Computed values

[DFT-PBEsol] Be₅STe₄ in Imm2: atomic volume = 20.3 A^3/atom